Calculated properties

compound; symmetry; functional; result
AlIn3As2Sb2; Pm; r2SCAN; "a 7.627 Å; b 4.409 Å; c lattice constant 7.659 Å"
MgSc3In; Cmcm; r2SCAN; "a 4.728 Å; b 20.67 Å; c lattice constant 4.725 Å; crystallographic density Dx 3.940 g/cc; average nearest-neighbor distance 3.094 Å; smallest interatomic separation 3.083 Å"